Within DFT-r2SCAN, tetragonal CoS (P4/nmm) is found to have a strain ε of the best symmetry-retaining coincidence lattice with Ni(001) of 4.0 %, a minimum coincidence cell area A_min on Ni(001) (misfit ≤ 2%) of 54 Å², an ε_misfit for the best simple lattice match to Ni(001) without symmetry breaking of 4.0 % and a misfit strain for the best simple lattice match to Ni(001) of 4.0 %.